DFT results

Compound  Symmetry  Case  Method  Result
Zr0.75Hf0.25CuSi2  #129  random solid solution  DFT (r2SCAN)  formation energy -0.52 eV per atom
CaCu2Si2  I4/mmm  (001) surface, ending in Ca over Si  DFT (r2SCAN)  work function 2.73 eV